At the HSE06@PBE level, In3Ga2P3As2 (010) [Cm] (8.3 Å film) shows an ionisation energy of 5.50 eV.